Computed values

At the HSE03 level, the (100) face of Co2Pt [Pnma, no. 62] (10.3 Å slab) (remark: doubtful: the cells may be in different spin or electronic states, so their differences needn't come from the stated change) shows a WF of 4.54 eV.

At the LDA level, AsCa2Li8P3 [Pm, no. 6] (remark: doubtful: it includes the strain energy of another functional's geometry) shows an excess enthalpy over a mechanical mixture of R-3m CaLi4P2 and R-3m CaLi4As2 of 1.568 meV/atom.